When monoclinic Rb2PbGeBr6 (space group Pc) is calculated with at 0 K, r2SCAN, the largest clamped Pockels coefficient r is 80.22 pm/V, the largest clamped n³r is 665.7 pm/V and the clamped n³r over the permittivity along the field in the best direction is 30.10 pm/V.